## clean (110) surface of tungsten, reaction SiH2(NEt2)2 → SiH(NEt2)2* + H* (SiH2(NEt2)2 = bis(diethylamino)silane) at a full inhibitor layer of butanethiol (bound by BuSH → C4H9* + S* + ½ H2; 2.7 per nm²), 1.48 nm² slab cell, gas phase at 10 Pa
transition-state theory on r2SCAN+rVV10 results
remark: not checked against measurements; assumes that the H is carried off; from a constrained structure, not a true saddle; the inhibitors move aside, over an unknown barrier; the top may be a constrained point on the way into the layer; with estimated vibrations
log10 of the net turnover frequency in s⁻¹ at 150 °C, neglecting competing reactions: -8.3
log10 of the net turnover frequency in s⁻¹ at 250 °C, neglecting competing reactions: -7.3
log10 of the net turnover frequency in s⁻¹ at 350 °C, neglecting competing reactions: -6.6

## methylated a-SiO2 representing SiOCH, with surface densities of 2.8 nm⁻² for Si-CH3 and 1.4 nm⁻² for OH, reaction MeSH → SMe* + H* (by S-H scission, opening one of the surface's Si-O bonds; MeSH = methanethiol), 1.45 nm² slab cell, gas phase at 10 Pa
transition-state theory on optB88-vdW//r2SCAN+rVV10 results
remark: r2SCAN+rVV10 missed its lab check on sticking probabilities; one patch of a glass that a learned potential made; the product can fall back, so it assumes a further step that takes 1 s; the slab may have a lower form
log10 of the net turnover frequency in s⁻¹ at 150 °C, neglecting competing reactions: -11.9
log10 of the net turnover frequency in s⁻¹ at 250 °C, neglecting competing reactions: -12.1
log10 of the net turnover frequency in s⁻¹ at 350 °C, neglecting competing reactions: -12.3
log10 of the net turnover frequency in s⁻¹ at 450 °C, neglecting competing reactions: -12.4

## bare Ru(0001), reaction Hf(MeCp)2Me(OMe) → C14H19HfO* + H* (by C-H scission; Hf(MeCp)2Me(OMe) = methoxo(methyl)bis(methylcyclopentadienyl)hafnium) at a full inhibitor layer of 3-hexyne (bound by hexyne → C6H9* + ½ H2; 3.2 per nm²), 1.57 nm² cell, gas at 10 Pa
transition-state theory on rev-vdW-DF2//r2SCAN+rVV10 results
remark: not checked against measurements; a product has no bond to the surface, and might desorb; assumes that the H is carried off; with estimated vibrations
log10 of the net turnover frequency in s⁻¹ at 150 °C, neglecting competing reactions: -21.2
log10 of the net turnover frequency in s⁻¹ at 250 °C, neglecting competing reactions: -18.0
log10 of the net turnover frequency in s⁻¹ at 350 °C, neglecting competing reactions: -15.8

## amorphous Al2O3 with 7.2 OH per nm², reaction O-H* + GeCl4 → O-GeCl3* + HCl, 1.11 nm² cell, gas at 10 Pa
transition-state theory on rev-vdW-DF2//r2SCAN+rVV10 results
remark: this method missed its lab check on sticking probabilities; includes a surface proton's move; one patch of a glass that a learned potential made; the slab has a lower form
log10 of the net turnover frequency in s⁻¹ at 150 °C, neglecting competing reactions: 4.2
log10 of the net turnover frequency in s⁻¹ at 250 °C, neglecting competing reactions: 3.7
log10 of the net turnover frequency in s⁻¹ at 350 °C, neglecting competing reactions: 3.1
log10 of the net turnover frequency in s⁻¹ at 450 °C, neglecting competing reactions: 2.6

## a-HfO2 with an OH site density of 6.7 sites/nm², reaction O-[C3H9Si]* + Hf(NMe2)4 → O-Hf(NMe2)3* + [C3H9Si]NMe2 (Hf(NMe2)4 = tetrakis(dimethylamido)hafnium) at a full inhibitor layer of methoxytrimethylsilane (bound by SiMe3(OMe) + H* → SiC3H9* + CH4O; 2.5 per nm²), 1.19 nm² slab cell, gas phase at 10 Pa
transition-state theory on optB88-vdW//r2SCAN+rVV10 results
remark: not checked against measurements; an unconfirmed saddle; one patch of a glass that a learned potential made; other bonds change too; with estimated vibrations
log10 of the net turnover frequency in s⁻¹ at 150 °C, neglecting competing reactions: -17.5
log10 of the net turnover frequency in s⁻¹ at 250 °C, neglecting competing reactions: -15.7
log10 of the net turnover frequency in s⁻¹ at 350 °C, neglecting competing reactions: -14.4

## amorphous Si3N4 with surface densities of 4.3 NH2 and 4.3 NH per nm², reaction [CH2O3S]H* + RuO4 → [CH2O3S]ORuO2(OH)* at a full inhibitor layer of methanesulfonic acid (bound by MeSO3H + NH2* → CH3SO3* + NH3; 3.4 per nm²), less one molecule per cell,, 1.16 nm² slab cell, gas phase at 10 Pa
transition-state theory on optB88-vdW//r2SCAN+rVV10 results
remark: not checked against measurements; an unconfirmed saddle; its edge-sharing tetrahedra may be unusually reactive; one patch of a glass that a learned potential made; the slab has a lower form; with estimated vibrations
log10 of the net turnover frequency in s⁻¹ at 150 °C, neglecting competing reactions: -6.9
log10 of the net turnover frequency in s⁻¹ at 250 °C, neglecting competing reactions: -5.6
log10 of the net turnover frequency in s⁻¹ at 350 °C, neglecting competing reactions: -6.1

## clean TiN (100) facet, reaction Ru(EtCp)2 → C14H17Ru* + H* (by C-H scission, on the surface's metal atoms; Ru(EtCp)2 = bis(ethylcyclopentadienyl)ruthenium) at a full inhibitor layer of 1,3-dimethylimidazol-2-ylidene (bound by IMe → C5H7N2* + ½ H2; 3.4 per nm²), 1.78 nm² slab cell, gas phase at 10 Pa
transition-state theory on r2SCAN+rVV10 results
remark: not checked against measurements; assumes that the H is carried off; its electronic state is in doubt; other bonds change too; with estimated vibrations
log10 of the net turnover frequency in s⁻¹ at 150 °C, neglecting competing reactions: -14.5
log10 of the net turnover frequency in s⁻¹ at 250 °C, neglecting competing reactions: -11.9
log10 of the net turnover frequency in s⁻¹ at 350 °C, neglecting competing reactions: -10.1

## clean (110) surface of molybdenum, reaction SiH3(NiPr2) → SiH2(NiPr2)* + H* (SiH3(NiPr2) = (diisopropylamino)silane) at a full inhibitor layer of butanethiol (bound by BuSH → C4H9S* + ½ H2; 5.9 per nm²), 1.54 nm² slab cell, gas phase at 10 Pa
transition-state theory on optB88-vdW//r2SCAN+rVV10 results
remark: not checked against measurements; from a constrained structure, not a true saddle; the final products' energy is unknown; the inhibitors move aside, over an unknown barrier; the top may be a constrained point on the way into the layer; with estimated vibrations
log10 of the net turnover frequency in s⁻¹ at 150 °C, neglecting competing reactions: -39.6
log10 of the net turnover frequency in s⁻¹ at 250 °C, neglecting competing reactions: -32.4
log10 of the net turnover frequency in s⁻¹ at 350 °C, neglecting competing reactions: -27.4

## bare Cu(111), reaction HfCp(NMe2)3 → C11H22HfN3* + H* (by C-H scission; HfCp(NMe2)3 = (cyclopentadienyl)tris(dimethylamido)hafnium) at a full inhibitor layer of butyl(dimethylamino)dimethylsilane (bound by SiMe2(nBu)(NMe2) → SiC8H20N* + ½ H2; 1.3 per nm²), less one molecule per cell,, 1.48 nm² cell, gas at 10 Pa
transition-state theory on optB88-vdW//r2SCAN+rVV10 results
remark: not checked against measurements; assumes that the H is carried off; with estimated vibrations
log10 of the net turnover frequency in s⁻¹ at 150 °C, neglecting competing reactions: 4.1
log10 of the net turnover frequency in s⁻¹ at 250 °C, neglecting competing reactions: 3.9
log10 of the net turnover frequency in s⁻¹ at 350 °C, neglecting competing reactions: 3.2

## a-Ta2O5 with an OH site density of 4.7 sites/nm², reaction SiMe3(NMe2) → SiC5H15N(H)* (in which the surface's O-H bond parts, with what it took from the surface in brackets; SiMe3(NMe2) = (dimethylamino)trimethylsilane), 1.27 nm² slab cell, gas phase at 10 Pa
transition-state theory on r2SCAN+rVV10 results
remark: this method missed its lab check on sticking probabilities; no saddle was found; one patch of a glass that a learned potential made; the product can fall back, so it assumes a further step that takes 1 s; the slab has a lower form
log10 of the net turnover frequency in s⁻¹ at 150 °C, neglecting competing reactions: 0.8
log10 of the net turnover frequency in s⁻¹ at 250 °C, neglecting competing reactions: -2.1
log10 of the net turnover frequency in s⁻¹ at 350 °C, neglecting competing reactions: -4.1
log10 of the net turnover frequency in s⁻¹ at 450 °C, neglecting competing reactions: -5.5

## amorphous TiO2 with 4.1 OH per nm², reaction O-H* + Mo(PhEt)2 → O-Mo(PhEt)(PhEt·H)* (Mo(PhEt)2 = bis(ethylbenzene)molybdenum), 1.46 nm² cell, gas at 10 Pa
transition-state theory on rev-vdW-DF2//r2SCAN+rVV10 results
remark: this method missed its lab check on sticking probabilities; a lower path may exist; a spin crossing wasn't calculated; a structure isn't fully relaxed; an electron probably moves on adsorption; its electronic state is in doubt; one patch of a glass that a learned potential made; the adsorbed molecule is an ion; the path was followed in a higher electronic state; the product can fall back, so it assumes a further step that takes 1 s
log10 of the net turnover frequency in s⁻¹ at 150 °C, neglecting competing reactions: -3.7
log10 of the net turnover frequency in s⁻¹ at 250 °C, neglecting competing reactions: -5.1
log10 of the net turnover frequency in s⁻¹ at 350 °C, neglecting competing reactions: -6.8
log10 of the net turnover frequency in s⁻¹ at 450 °C, neglecting competing reactions: -8.0

## a-WO3 with 4.1 OH/nm² (W native oxide model), reaction O-H* + RuCpEt(CO)2 → O-Ru(C5H5)(CO)2* + C2H6 (RuCpEt(CO)2 = dicarbonyl(cyclopentadienyl)(ethyl)ruthenium), 1.46 nm² slab cell, gas phase at 10 Pa
transition-state theory on optB88-vdW//r2SCAN+rVV10 results
remark: r2SCAN+rVV10 missed its lab check on sticking probabilities; a lower path may exist; one patch of a glass that a learned potential made
log10 of the net turnover frequency in s⁻¹ at 150 °C, neglecting competing reactions: 1.6
log10 of the net turnover frequency in s⁻¹ at 250 °C, neglecting competing reactions: 1.1
log10 of the net turnover frequency in s⁻¹ at 350 °C, neglecting competing reactions: 0.8
log10 of the net turnover frequency in s⁻¹ at 450 °C, neglecting competing reactions: 0.6